{"formula": "Al8Ru", "sg": "I4/mmm, no. 139", "xc": "r2SCAN", "EFG Vzz (Ru) [×10²¹ V/m²]": 2.07, "(Vxx − Vyy)/Vzz at the Ru site": 0.00, "magnitude of CQ(Ru) [MHz]": 23.0, "highest pure quadrupole resonance frequency of ruthenium [MHz]": 6.90}
{"formula": "Hf2Rh4ScZn", "sg": "R-3m, no. 166", "xc": "r2SCAN", "Sc 3d partial density of states at the Fermi level per eV per Sc atom": 0.33, "Hf 5d partial density of states at the Fermi level per eV per Hf atom": 0.50, "Rh 4d partial density of states at the Fermi level per eV per Rh atom": 0.57, "Zn 3d partial density of states at the Fermi level per eV per Zn atom": 0.006}
{"formula": "Ca2O12RaY6", "sg": "P-6, no. 174", "xc": "r2SCAN", "Y–O nearest-neighbor distance [Å]": 2.20, "Ca–O nearest-neighbor distance [Å]": 2.47, "Ra–O nearest-neighbor distance [Å]": 2.80}
{"formula": "As2PSSr6", "sg": "P2_1/c, no. 14", "xc": "r2SCAN+rVV10", "Sr–P nearest-neighbor distance [Å]": 2.93, "Sr–S nearest-neighbor distance [Å]": 2.94, "Sr–As nearest-neighbor distance [Å]": 3.15}